Calculated properties

Q: What does r2SCAN+rVV10 give for a surface Co atom (bonded to 7 Si, and to S of the adsorbate; 0.6 Å below the adsorbate-free surface's top heavy atom) beside intact adsorbed SO2 on CoSi$_{2}$(111) (bare, Si-Co-Si termination) (coverage 0.91 × 10¹⁴ cm⁻²)?
A: The min. Co-Si bond distance is 2.28 angstrom, the maximum Co–Si bond length is 2.36 angstrom and the Co–S bond length to the adsorbate is 2.15 angstrom.